{"compound": "WMoS3Se", "space_group": "P3m1", "system": "+3.6% uniaxial strain along [0001]", "method": "GFN1-xTB (tight binding)", "remark": "doubtful: it relaxed to a cell whose proportions differ from the given one's by over 8%", "energy relative to the unstrained structure [meV per atom]": 5.003, "uniaxial normal stress (compression negative) [GPa]": 2.241}
{"compound": "RbClF", "space_group": "I4/mmm, #139", "method": "PBEsol+D3(BJ)", "bulk modulus B0 [GPa]": 30}